Formula, Space group, Theory, Theoretical band gap Eg [eV]
KNbS3, R-3, r²SCAN, 1.58
YCu3Zn2, "Cmmm, orthorhombic", HSE06, 0.00